* Zr₂TaMoC₄ (R3m, no. 160): DFT-r2SCAN density of states within about 0.2 eV of the Fermi energy 0.316 states/eV per atom